Computed values

Calculations on ordered Ba₃Si₀.₅Ge₀.₅O (space group I4̄2m) with MACE-MPA-0 (machine-learned potential) (remark: doubtful: the cell and its end members may not have kept one structure) yield an E_mix (ref. Ba₃GeO and Ba₃SiO, both I4/mcm) of -1.368 meV/atom.